Computed values

crystal	symmetry	functional	n∞	high-frequency relative permittivity	real refractive index (589 nm)	Δn (long-wavelength limit)	birefringence Δn at 589 nm	direct absorption onset at α = 1 μm⁻¹ [eV]
Br4CuKTl	P2_1/m, no. 11	r2SCAN+rVV10 shifted to the HSE06 gap	2.23	4.97	3.23	0.598	2.841	1.47
AgCeCl6Li	P-31c, no. 163	r2SCAN+rVV10 shifted to the HSE06 gap	2.05	4.22	2.36	0.005	0.036	2.36